Calculated properties

Calculations on a (10$\bar{1}$0)-oriented surface of Ir$_{2}$B$_{3}$ [P6$_{3}$/mmc, #194] (film 8.0 angstroms in thickness) with r2SCAN yield a work function of 5.22 eV.
With vdW-DF-cx, we obtain for the $\mathrm{Vac_{S}}^{0}$ defect (site 3 of 7) in W$_{3}$VS$_{7}$Se [Pm, #6] (24-atom supercell, referenced to the pure elements) (remark: doubtful: it includes the strain energy of another functional's geometry) a formation energy of 3.81 eV.